Computed values

Q: What does transition-state theory on HSE06-D3(BJ)//r²SCAN+rVV10 give for the reaction O-H* + HfCp2Me2 → O-Hf(C5H5)Me2* + CpH (HfCp2Me2 = bis(cyclopentadienyl)dimethylhafnium) at a full inhibitor layer of trimethoxy(propyl)silane (bound by Si(nPr)(OMe)3 + H* → SiC5H13O2* + CH4O; 2.5 per nm²) on amorphous HfO<sub>2</sub> surface with an OH density of 6.7 nm⁻² (10 Pa gas pressure, 1.19 nm² cell) (remark: not checked against measurements; from a constrained structure, not a true saddle; one patch of a glass that a learned potential made; other bonds change too; the final products' energy is unknown; with estimated vibrations)?
A: The base-10 logarithm of the per-site net rate in s⁻¹ at 150 °C, assuming no competing reactions is -41.6, the base-10 logarithm of the per-site net rate in s⁻¹ at 250 °C, assuming no competing reactions is -34.1 and the base-10 logarithm of the per-site net rate in s⁻¹ at 350 °C, assuming no competing reactions is -29.1.

Q: What does transition-state theory on rev-vdW-DF2//r²SCAN+rVV10 give for the reaction [CH3O3S]* + Hf(NMe2)4 → NMe2* + [CH3O3S]Hf(NMe2)3* (Hf(NMe2)4 = tetrakis(dimethylamido)hafnium) at a full inhibitor layer of methanesulfonic acid (bound by MeSO3H → CH3SO3* + ½ H2; 5.4 per nm²) on clean Cu(111) (10 Pa gas pressure, 1.48 nm² cell) (remark: not checked against measurements; a lower path may exist; a surface atom is drawn up, over an unknown barrier; includes a rearrangement of the surface; no saddle was found; the product can fall back, so it assumes a further step that takes 1 s; the products lie above the transition state; the reference layer relaxed to a lower form; with estimated vibrations)?
A: The base-10 logarithm of the per-site net rate in s⁻¹ at 150 °C, assuming no competing reactions is -10.4, the base-10 logarithm of the per-site net rate in s⁻¹ at 250 °C, assuming no competing reactions is -12.0 and the base-10 logarithm of the per-site net rate in s⁻¹ at 350 °C, assuming no competing reactions is -13.0.

Q: What does transition-state theory on ωB97M-V//r²SCAN+rVV10 give for the reaction O-H* + MoCp2H2 → O-MoH2(C5H5)* + CpH (MoCp2H2 = bis(cyclopentadienyl)dihydridomolybdenum) at a full inhibitor layer of bis(dimethylamino)dimethylsilane (bound by SiMe2(NMe2)2 + H* → SiC4H12N* + C2H7N; 1.8 per nm²) on amorphous Al<sub>2</sub>O<sub>3</sub> surface with an OH density of 7.2 nm⁻² (10 Pa gas pressure, 1.11 nm² cell) (remark: not checked against measurements; one patch of a glass that a learned potential made; the slab has a lower form; with estimated vibrations)?
A: The base-10 logarithm of the per-site net rate in s⁻¹ at 150 °C, assuming no competing reactions is -25.5, the base-10 logarithm of the per-site net rate in s⁻¹ at 250 °C, assuming no competing reactions is -20.8 and the base-10 logarithm of the per-site net rate in s⁻¹ at 350 °C, assuming no competing reactions is -17.6.

Q: What does transition-state theory on rev-vdW-DF2//r²SCAN+rVV10 give for the reaction [C4H10O3Si]H* + RuO4 → [C4H10O3Si]RuO3(OH)* at a full inhibitor layer of butyltrihydroxysilane (bound by Si(nBu)(OH)3 → SiC4H11O3* + H*; 2.8 per nm²), less one molecule per cell, on methylated amorphous SiO<sub>2</sub> with 2.8 Si-CH<sub>3</sub>/nm² and 1.4 OH/nm² (model of SiOCH) (10 Pa gas pressure, 1.45 nm² cell) (remark: not checked against measurements; an unconfirmed saddle; one patch of a glass that a learned potential made; the product can fall back, so it assumes a further step that takes 1 s; the slab may have a lower form; with estimated vibrations)?
A: The base-10 logarithm of the per-site net rate in s⁻¹ at 150 °C, assuming no competing reactions is -18.9, the base-10 logarithm of the per-site net rate in s⁻¹ at 250 °C, assuming no competing reactions is -17.7 and the base-10 logarithm of the per-site net rate in s⁻¹ at 350 °C, assuming no competing reactions is -17.0.

Task: estimate the transition-state theory on optB88-vdW//r²SCAN+rVV10 result for the reaction [C5H4N]* + Mo(PhEt)2 → [C5H4N]Mo(PhEt)* + PhEt (Mo(PhEt)2 = bis(ethylbenzene)molybdenum) at a full inhibitor layer of pyridine (bound by pyridine → C5H4N* + ½ H2; 4.7 per nm²) on clean W(110) (10 Pa gas pressure, 1.48 nm² cell) (remark: not checked against measurements; a structure isn't fully relaxed; from a constrained structure, not a true saddle; the final products' energy is unknown; with estimated vibrations).
Answer: base-10 logarithm of the per-site net rate in s⁻¹ at 150 °C, assuming no competing reactions -51.3, base-10 logarithm of the per-site net rate in s⁻¹ at 250 °C, assuming no competing reactions -42.1 and base-10 logarithm of the per-site net rate in s⁻¹ at 350 °C, assuming no competing reactions -35.8

Q: What does transition-state theory on optB88-vdW//r²SCAN+rVV10 give for the reaction [C4H7O2]* + Ru(tmm)(CO)3 → [C4H7O2]Ru(tmm)(CO)2* + CO (Ru(tmm)(CO)3 = tricarbonyl(trimethylenemethane)ruthenium) at a full inhibitor layer of butanoic acid (bound by nPrCOOH + NH2* → C4H7O2* + NH3; 4.3 per nm²) on amorphous Si<sub>3</sub>N<sub>4</sub> film surface with NH<sub>2</sub> and NH site densities of 4.3 and 4.3 nm⁻², respectively (10 Pa gas pressure, 1.16 nm² cell) (remark: not checked against measurements; its edge-sharing tetrahedra may be unusually reactive; one patch of a glass that a learned potential made; the slab has a lower form; with estimated vibrations)?
A: The base-10 logarithm of the per-site net rate in s⁻¹ at 150 °C, assuming no competing reactions is -18.7, the base-10 logarithm of the per-site net rate in s⁻¹ at 250 °C, assuming no competing reactions is -15.2 and the base-10 logarithm of the per-site net rate in s⁻¹ at 350 °C, assuming no competing reactions is -12.8.

Task: estimate the transition-state theory on optB88-vdW//r²SCAN+rVV10 result for the reaction [C2H3O2]* + Ru(cymene)(chd) → [C2H3O2]Ru(cymene)* + chd (Ru(cymene)(chd) = (1,3-cyclohexadiene)(p-cymene)ruthenium) at a full inhibitor layer of acetic acid (bound by AcOH → C2H3O2* + ½ H2; 7.6 per nm²) on clean Ru(0001) (10 Pa gas pressure, 1.57 nm² cell) (remark: not checked against measurements; a spectator ligand has slipped on or left its metal; from a constrained structure, not a true saddle; the constraint may raise the top; with estimated vibrations).
Answer: base-10 logarithm of the per-site net rate in s⁻¹ at 150 °C, assuming no competing reactions -31.3, base-10 logarithm of the per-site net rate in s⁻¹ at 250 °C, assuming no competing reactions -25.3 and base-10 logarithm of the per-site net rate in s⁻¹ at 350 °C, assuming no competing reactions -21.3

Q: What does transition-state theory on r²SCAN+rVV10 give for the reaction MoCl5 → MoCl4* + Cl* at a full inhibitor layer of ethanol (bound by EtOH → C2H5O* + ½ H2; 5.9 per nm²) on clean Mo(110) (10 Pa gas pressure, 1.54 nm² cell) (remark: not checked against measurements; an upper limit; other bonds change too; the adsorbed precursor is ionized, so this holds only at about one per cell; the inhibitors move aside, over an unknown barrier; with estimated vibrations)?
A: The base-10 logarithm of the per-site net rate in s⁻¹ at 250 °C, assuming no competing reactions is 4.1, the base-10 logarithm of the per-site net rate in s⁻¹ at 400 °C, assuming no competing reactions is 4.1 and the base-10 logarithm of the per-site net rate in s⁻¹ at 550 °C, assuming no competing reactions is 4.0.